Calculated properties

When a boron–sulfur defect pair (BAl–SN) in wurtzite AlN (q = -1, point group Cs) is calculated with r²SCAN, the mean distance from B to 3 N neighbours (for the defect's B, 72-site cell, one k-point) is 1.692 Å and the net spin moment is 0 μB.